{"compound": "MgCu4Al8", "space_group": "I4/mmm", "method": "DFT-r2SCAN", "calculated density [g/cm3]": 4.28, "energy relative to the most stable decomposition products [meV/atom]": 51, "cohesive energy (E_coh) [eV/atom]": 3.69, "DOS at the Fermi level [per eV per atom]": 0.23}
{"compound": "BaMgPt", "space_group": "P4/nmm", "method": "DFT-r2SCAN", "calculated density [g/cm3]": 7.26, "energy relative to the most stable decomposition products [meV/atom]": -20, "cohesive energy (E_coh) [eV/atom]": 3.90, "DOS at the Fermi level [per eV per atom]": 0.28}
{"compound": "Ba2Ag6S5", "space_group": "P-1, triclinic", "method": "DFT-r2SCAN", "calculated density [g/cm3]": 5.93, "energy relative to the most stable decomposition products [meV/atom]": 28, "cohesive energy (E_coh) [eV/atom]": 3.60}
{"compound": "Sr2MnFeO6", "space_group": "P4/mmm, tetragonal", "method": "r2SCAN+U", "calculated density [g/cm3]": 5.65, "energy relative to the most stable decomposition products [meV/atom]": 25, "DOS at the Fermi level [per eV per atom]": 0.14}
{"compound": "BaIr2Al2", "space_group": "P4/nmm, tetragonal", "method": "DFT-PBE", "calculated density [g/cm3]": 9.40, "energy relative to the most stable decomposition products [meV/atom]": 146, "cohesive energy (E_coh) [eV/atom]": 5.28, "DOS at the Fermi level [per eV per atom]": 0.48}
{"compound": "PtAl3", "space_group": "Pnma, orthorhombic", "method": "DFT-r2SCAN", "calculated density [g/cm3]": 7.04, "energy relative to the most stable decomposition products [meV/atom]": 35, "cohesive energy (E_coh) [eV/atom]": 4.81, "DOS at the Fermi level [per eV per atom]": 0.25}
{"compound": "CsPt2Cd", "space_group": "P6_3/mmc, hexagonal", "method": "DFT-PBE", "calculated density [g/cm3]": 8.43, "energy relative to the most stable decomposition products [meV/atom]": -25, "cohesive energy (E_coh) [eV/atom]": 3.34, "DOS at the Fermi level [per eV per atom]": 0.50}
{"compound": "La3SbSe3", "space_group": "Cc, monoclinic", "method": "r2SCAN+rVV10", "calculated density [g/cm3]": 6.54, "energy relative to the most stable decomposition products [meV/atom]": 3, "cohesive energy (E_coh) [eV/atom]": 5.48}
{"compound": "CdGeI", "space_group": "P-3m1, trigonal", "method": "r2SCAN+D4", "calculated density [g/cm3]": 5.45, "energy relative to the most stable decomposition products [meV/atom]": 61}
{"compound": "NbP2", "space_group": "Cmc21", "method": "DFT-r2SCAN", "calculated density [g/cm3]": 5.28, "cohesive energy (E_coh) [eV/atom]": 5.11, "DOS at the Fermi level [per eV per atom]": 0.563, "experiment": "NbP2 (C2/m): density = 5.392 g/cm³ (X-ray)"}
{"compound": "CsLa2Au2Si4", "space_group": "P-6m2, hexagonal", "system": "spin-restricted", "method": "DFT-PBE", "calculated density [g/cm3]": 6.60, "cohesive energy (E_coh) [eV/atom]": 4.25, "DOS at the Fermi level [per eV per atom]": 0.72}
{"compound": "LaYCu4", "space_group": "P6/mmm", "method": "DFT-r2SCAN", "calculated density [g/cm3]": 6.88, "energy relative to the most stable decomposition products [meV/atom]": 4, "cohesive energy (E_coh) [eV/atom]": 4.15, "DOS at the Fermi level [per eV per atom]": 0.54}
{"compound": "sodium lanthanum disulfide", "space_group": "P2/m, monoclinic", "method": "DFT-r2SCAN", "calculated density [g/cm3]": 3.69, "energy relative to the most stable decomposition products [meV/atom]": 12, "cohesive energy (E_coh) [eV/atom]": 4.85}
{"compound": "NpPd5Al2", "space_group": "I4/mmm", "method": "DFT-r2SCAN", "calculated density [g/cm3]": 10.58, "energy relative to the most stable decomposition products [meV/atom]": -35, "cohesive energy (E_coh) [eV/atom]": 4.86, "DOS at the Fermi level [per eV per atom]": 0.29}
{"compound": "Li4MgTe3", "space_group": "Ibca, orthorhombic", "method": "DFT-r2SCAN", "calculated density [g/cm3]": 3.46, "energy relative to the most stable decomposition products [meV/atom]": 22, "cohesive energy (E_coh) [eV/atom]": 2.99}
{"compound": "RbHo3Al10C10", "space_group": "P2_1/m, monoclinic", "method": "DFT-r2SCAN", "calculated density [g/cm3]": 5.11, "energy relative to the most stable decomposition products [meV/atom]": 45}